Computed values

low-density amorphous structure of InGaZnO4 at 5.53 grams per cubic centimetre, O atom (neighbours Ga at 1.81 Å (which has 5 O), Zn at 1.93 Å (4 O), Zn at 1.96 Å (4 O); 3.48 Å from the defect) at an O vacancy holding one H (charge +1; as H on metal; the missing O was bonded to 1 Ga and 3 Zn; nearest metals Ga at 1.9 Å, Zn at 2.1 Å, Zn at 2.7 Å, Zn at 3.3 Å and Zn at 3.4 Å)
functional: DFT-r2SCAN
remark: not checked against measurements; a learned potential made the glass; without the cell's charged background, about 0.2 eV higher per unit of positive charge; with the core hole its sign may differ
O 1s BE shift (initial state only) vs. mean O BE of the defect-free film: -0.82 eV
initial-state contribution to the O 1s binding energy shift, referenced to the same atom with no defect present: -0.35 eV